Crystal	Space group	Method	Result
monoclinic B2Ni3	C2/c	DFT (r2SCAN)	volume 8.7 Å³ per atom
NaLuCdF6	P3	PBE0	volume 11.9 Å³ per atom
βII-CoLi2O4Si	-	a test of r2SCAN+U's magnetic order (no splitting calculated)	mean AM spin splitting at the HSE06 level 0.000 eV
hexagonal Cs2Ge3O9Sn	P63/m	DFT (r2SCAN)	magnetization M 0.00 μ_B/atom